Simulation summary

Calculations on SiMe2(NMe2)2 adsorbed on a free monolayer of WS2 (molecular adsorption, coverage 0.72 nm⁻²) with r²SCAN+rVV10 yield a shortest nonbonded distance from adsorbate H to surface S of 2.79 Å and a largest change in Si-N bond length on adsorption of 0.026 Å.